Simulation summary

Calculations on the neutral V(W) defect (site 2 of 2) in TaW₂CrN₄ in P1 (32-atom supercell, referenced to the pure elements) with MACE-MPA-0 (machine-learned potential) yield a defect formation energy of 0.76 eV. Calculations on the (010) surface of LiFeAl2O6 in C2/m (8.4 Å film) with HSE06 (remark: not the ground state) yield a nearest-neighbor distance averaged over all atoms of 1.830 angstrom, a z_max − z_min of the slab's atomic positions of 6.930 angstrom and a minimum distance between any two atoms of 1.756 angstrom. With PET-OMAD-S (machine-learned potential), we obtain for Hf₅TiN₅ in C2/m (remark: without LO-TO splitting) a highest phonon wavenumber at q = 0 (without LO–TO splitting) of 576 1/cm. Calculations on the Te(Se) defect (site 2 of 3) in a sheet of ordered MoS₀.₅Se₁.₅ (1-in-18 replacement) with optB88-vdW (remark: doubtful) yield an electron affinity χ of 4.32 eV. Calculations on HfNi₂Si₂ in I4/mmm with EV93 yield a density of states within about 0.4 eV of the Fermi energy of 0.553 states/eV per atom. Calculations on the neutral V(Al) defect (site 4 of 6) in Ta₂NbNi₃Al₆ in Cm (36-atom supercell, referenced to the pure elements) with r2SCAN yield a defect formation energy of 2.67 eV. With r2SCAN, we obtain for the Mg(Mn) defect (next to 4 Ge and 4 Mn) in inverse Heusler Mn₂CoGe (1-in-16 replacement) (remark: doubtful: the run may have ended in a false, metastable or unconverged electronic or spin state) a density of states within about 0.4 eV of the Fermi energy of 0.509 states/eV per atom, a spin polarization ratio near the Fermi energy of -26.80 %, a total magnetization of the cell of 66.47 μB and a largest local spin magnetic moment μ_spin of 3.806 μB. With HSEsol+SOC, we obtain for a (001) slab of LaYBi in I4/mmm (8.9-Å-thick slab) (remark: doubtful: it includes the strain energy of another functional's geometry) a surface energy of 0.82 J/m². Experimentally, CdO (Fm-3m) has a mean surface energy of 0.5 J/m² (rough surface enthalpy from heat of dissolution of powder, heat of solution calorimetry). Calculations on a (0001) slab of CdO in P6₃/mmc (11.8-Å-thick slab) with PET-OMat-S (machine-learned potential) yield a surface energy of 0.45 J/m². With PET-OMat-S (machine-learned potential), we obtain for HfPtGe in P-62m (remark: without LO-TO splitting) a highest phonon wavenumber at q = 0 (without LO–TO splitting) of 241 1/cm. Calculations on a (010) slab of MnRh₃Pt in P2₁/m (7.6-Å-thick slab) with PBEsol (remark: not the ground state) yield a nearest-neighbor distance averaged over all atoms of 2.595 angstrom, a z_max − z_min of the slab's atomic positions of 5.812 angstrom and a minimum distance between any two atoms of 2.556 angstrom. Calculations on Ba₂PdCuP₂ in P6̄m2 with LDA yield a density of states within about 0.2 eV of the Fermi energy of 0.308 states/eV per atom.